Simulation summary

gas-phase addition of CH3OH to Mo((CH3)3CN)2(N(CH3)2)2 giving Mo((CH3)3CNH)((CH3)3CN)(N(CH3)2)2(CH3O) by ωB97X-D3(BJ) => Hirshfeld charge of Mo in the first reactant 0.76 e, bond distance d(H–O) (reactant 2, reacting bond) 0.96 angstrom, Mayer bond order (MBO) of the reactive H–O bond in the second reactant 0.98